Calculated properties

We ran PET-OMat-S (machine-learned potential) on MoGa6 in #225 and found that its lowest optical phonon at the zone centre (negative if imaginary) is 46.62 cm⁻¹. When TiFe2Al in P4/mmm (-2.25% biaxial strain in the (100) plane, other dimensions held) is calculated with PET-OMat-S (machine-learned potential), the lowest optical phonon at the zone centre (negative if imaginary) is 204.6 cm⁻¹. When CaAu4Bi4 in #87 is calculated with PET-OMat-S (machine-learned potential), the lowest optical phonon at the zone centre (negative if imaginary) is 27.03 cm⁻¹. We ran DFT (PBEsol) on Lu3Zn4Si2 in P-62m and found that its lowest optical phonon at the zone centre (negative if imaginary) is 94.61 cm⁻¹. We ran DFT (PBEsol) on antiperovskite La3InN in Pm-3m (+4.5% biaxial strain in the (001) plane, other dimensions held) and found that its lowest optical phonon at the zone centre (negative if imaginary) is 69.07 cm⁻¹. We ran PET-OMAD-S (machine-learned potential) on Zn2Sn4Se5Te in P3m1 and found that its lowest optical phonon at the zone centre (negative if imaginary) is 15.40 cm⁻¹. When C3S8 in #2 is calculated with PET-OMat-S+D3(BJ) (machine-learned potential), the lowest optical phonon at the zone centre (negative if imaginary) is 33.66 cm⁻¹. When AlBPSb in Pm is calculated with MACE-MPA-0 (machine-learned potential), the lowest optical phonon at the zone centre (negative if imaginary) is 77.86 cm⁻¹. We ran PET-OMat-S (machine-learned potential) on Sc4PtAu2Ga in #166 and found that its lowest optical phonon at the zone centre (negative if imaginary) is 20.10 cm⁻¹. We ran MACE-MPA-0 (machine-learned potential) on TaMo2O8 in #12 and found that its lowest optical phonon at the zone centre (negative if imaginary) is -316.1 cm⁻¹. We ran PET-OMat-S (machine-learned potential) on Ni2AuCuSn4 in P-3m1 and found that its lowest optical phonon at the zone centre (negative if imaginary) is 63.16 cm⁻¹. When Nb3CrAl2C2 in #156 is calculated with PET-OMat-S (machine-learned potential), the lowest optical phonon at the zone centre (negative if imaginary) is 83.26 cm⁻¹. We ran PET-OMat-S (machine-learned potential) on SrSc2FeO6 in #148 and found that its lowest optical phonon at the zone centre (negative if imaginary) is 72.03 cm⁻¹. We ran DFT (PBEsol) on La2Pt3Pd4 in #69 and found that its lowest optical phonon at the zone centre (negative if imaginary) is 27.34 cm⁻¹. When C14H16Cu2N8S4 in #2 is calculated with r2SCAN+D3(BJ), the lowest optical phonon at the zone centre (negative if imaginary) is 53.57 cm⁻¹. When Ga2CS in #122 is calculated with SevenNet-l3i5 (machine-learned potential), the lowest optical phonon at the zone centre (negative if imaginary) is 100.9 cm⁻¹.